Ti2MnPt2CoAl2 (No. 5)
functional: PET-OMat-S (machine-learned potential)
remark: not the ground state
isotropic shear modulus μ (Hill approximation): 74.11 GPa
Young's modulus E in the Hill approximation: 195.1 GPa
highest phonon frequency at q = 0 for the cell used in the calculation: 378.4 cm-1
ΔE vs. P-4m2 order: 3.158 meV per atom
Poisson's ratio (Hill): 0.317
polycrystalline longitudinal sound velocity: 5.324 km s⁻¹

TiTa4W5 (No. 123)
functional: PET-OMAD-S (machine-learned potential)
isotropic shear modulus μ (Hill approximation): 50.15 GPa
Young's modulus E in the Hill approximation: 139.8 GPa
elastic stiffness coefficient c11: 287.7 GPa
elastic stiffness coefficient c12: 186.0 GPa
elastic stiffness coefficient c13: 188.2 GPa
elastic stiffness coefficient c33: 285.3 GPa

Ru3Ir2PdNi6 (No. 25)
functional: PET-OMat-S (machine-learned potential)
isotropic shear modulus μ (Hill approximation): 99.94 GPa
Young's modulus E in the Hill approximation: 261.8 GPa
Poisson's ratio (Hill): 0.310
polycrystalline longitudinal sound velocity: 5.376 km s⁻¹
transverse wave speed cT in a polycrystalline solid: 2.822 km s⁻¹
θD from elastic constants: 403.4 K

CrTi5ZrN7 (No. 160)
functional: PET-OMat-S (machine-learned potential)
isotropic shear modulus μ (Hill approximation): 148.4 GPa
Young's modulus E in the Hill approximation: 373.6 GPa
elastic stiffness coefficient c11: 461.5 GPa
elastic stiffness coefficient c12: 165.8 GPa
elastic stiffness coefficient c13: 166.8 GPa
elastic stiffness coefficient c33: 401.3 GPa

Cd2Hg2SeTe3 (No. 1)
functional: Stillinger-Weber (force field)
isotropic shear modulus μ (Hill approximation): 18.31 GPa
Young's modulus E in the Hill approximation: 48.31 GPa
highest phonon frequency at q = 0 for the cell used in the calculation: 220.6 cm-1
ΔE vs. Amm2 order: 4.896 meV per atom
Poisson's ratio (Hill): 0.320
polycrystalline longitudinal sound velocity: 3.143 km s⁻¹

FePt6Ag (No. 139)
functional: MACE-MPA-0 (machine-learned potential)
isotropic shear modulus μ (Hill approximation): 75.35 GPa
Young's modulus E in the Hill approximation: 202.7 GPa
highest phonon frequency at q = 0 for the cell used in the calculation: 205.6 cm-1
Poisson's ratio (Hill): 0.345
polycrystalline longitudinal sound velocity: 4.218 km s⁻¹
transverse wave speed cT in a polycrystalline solid: 2.051 km s⁻¹

NbMo4PtAl2 (No. 6)
functional: PET-OMAD-S (machine-learned potential)
isotropic shear modulus μ (Hill approximation): 92.75 GPa
Young's modulus E in the Hill approximation: 242.6 GPa
Poisson's ratio (Hill): 0.308
polycrystalline longitudinal sound velocity: 5.824 km s⁻¹
transverse wave speed cT in a polycrystalline solid: 3.068 km s⁻¹
θD from elastic constants: 411.5 K

Ti2Fe2Rh2GaAl (No. 115)
functional: HSE06
isotropic shear modulus μ (Hill approximation): 145.8 GPa
Young's modulus E in the Hill approximation: 357.2 GPa
elastic stiffness coefficient c11: 416.1 GPa
elastic stiffness coefficient c12: 103.4 GPa
elastic stiffness coefficient c13: 129.1 GPa
elastic stiffness coefficient c33: 390.9 GPa

SrScF5 (No. 71)
functional: PET-MAD-S 1.6 (machine-learned potential)
isotropic shear modulus μ (Hill approximation): 22.42 GPa
Young's modulus E in the Hill approximation: 60.76 GPa
Poisson's ratio (Hill): 0.355
polycrystalline longitudinal sound velocity: 5.671 km s⁻¹
transverse wave speed cT in a polycrystalline solid: 2.687 km s⁻¹
θD from elastic constants: 347.4 K

Sr2AuSbO6 (C2/m)
functional: PBEsol
isotropic shear modulus μ (Hill approximation): 39.50 GPa
Young's modulus E in the Hill approximation: 106.4 GPa
Poisson's ratio (Hill): 0.347
polycrystalline longitudinal sound velocity: 4.946 km s⁻¹
transverse wave speed cT in a polycrystalline solid: 2.393 km s⁻¹
θD from elastic constants: 330.7 K

Ti2RuC (No. 194)
functional: PET-OMat-S (machine-learned potential)
isotropic shear modulus μ (Hill approximation): 60.33 GPa
Young's modulus E in the Hill approximation: 164.2 GPa
elastic stiffness coefficient c11: 308.3 GPa
elastic stiffness coefficient c12: 132.1 GPa
elastic stiffness coefficient c13: 133.4 GPa
elastic stiffness coefficient c33: 365.4 GPa

V5RhIn2 (No. 115)
functional: MACE-MPA-0 (machine-learned potential)
isotropic shear modulus μ (Hill approximation): 39.88 GPa
Young's modulus E in the Hill approximation: 108.5 GPa
elastic stiffness coefficient c11: 223.3 GPa
elastic stiffness coefficient c12: 70.66 GPa
elastic stiffness coefficient c13: 88.31 GPa
elastic stiffness coefficient c33: 218.5 GPa